Simulation summary

| compound | case | method | remark | solute–vacancy binding energy for an adjacent Zr vacancy (positive = attraction) [eV] |
|---|---|---|---|---|
| Pd_Zr in a-Zr41Si11N48 | averaged over sites | PBEsol on r2SCAN geometries | not checked against measurements; a learned potential made the glass; some hops differ from the host atom's; some hops don't start from their lowest state; sites were chosen for an easy hop of the host's atom | -0.78 |
| Re on Zr's site in amorphous Ni50Zr50 | mean over sites | RPBE on r2SCAN geometries | not checked against measurements; a learned potential made the glass; some hops differ from the host atom's; only 1 site gave a value; sites were chosen for an easy hop of the host's atom | -0.10 |